DFT results

[GGA-PBEsol] CdBi₄Sb₄Se [R3m] (remark: doubtful: it relaxed to a cell whose proportions differ from the given one's by over 8%): formation energy = 0.0 eV/atom
[vdW-DF-C09] MgCdSe2 [P-4m2]: volume = 28 Å³/atom
[HSEsol] cubic scandium mononitride: calculated smallest direct gap = 1.866 eV; vs expt.: smallest direct gap = 2.1 eV (rock-salt)
[r2SCAN meta-GGA] half-Heusler sodium zinc antimonide: mean electron effective mass = 0.03 m_e
[HSE06 hybrid DFT] WMo₃Ru₄ [P6̄m2]: density of states within about 0.2 eV of the Fermi level = 0.628 states/eV per atom, shear modulus (Hill average) = 129.3 GPa, Young's modulus (Hill average) = 342.0 GPa, elastic constant C11 = 494.3 GPa, elastic constant C12 = 295.8 GPa, elastic constant C13 = 174.5 GPa
[r2SCAN meta-GGA] Pt₂NiAl [P4/mmm]: lowest optical phonon at the zone centre (negative if imaginary) = 83.83 cm⁻¹
[vdW-DF2] epsilon-Cu3Sn [Pmmn] (remark: doubtful: it relaxed to a cell whose proportions differ from the given one's by over 8%): formation energy = 0.1 eV/atom; vs expt.: formation enthalpy = -32.8 kJ/mol (orthorhombic Cu3Ti type)
[GGA-PBEsol] MgZnO₂ [P4/mmm], +1.5% uniaxial strain parallel to [110]: energy relative to the unstrained cell = 1.183 meV/atom, uniaxial stress, positive in tension = 2.742 GPa